rev-vdW-DF2 run on surface-bound WI2 on silicon-terminated tetragonal WSi2(112) (remark: some starts fell apart, so it may be short-lived) finished: shortest interfacial W–Si bond, adsorbate W to surface Si = 2.49 Å, shortest adsorbate-surface W-W bond length = 3.24 Å, shortest interfacial I–Si bond, adsorbate I to surface Si = 2.70 Å, r(W–I) within the adsorbate = 2.87 Å
r2SCAN+rVV10 run on W(CO)6 adsorbed on the clean C54 TiSi2(001) surface, coverage 0.64 × 10¹⁴ cm⁻², molecular state (remark: the thin slab distorts; the surface is metastable, as it has a lower form; at best metastable, as a reacted form is lower in r2SCAN+rVV10) finished: closest bonding distance of adsorbate W to surface Si = 2.67 Å, closest bonding distance of adsorbate C to surface Ti = 2.16 Å, closest bonding distance of adsorbate C to surface Si = 1.90 Å, closest bonding distance of adsorbate O to surface Ti = 1.89 Å, largest adsorption-induced change in W-C bond length = 0.276 Å, largest adsorption-induced change in C-O bond length = 0.255 Å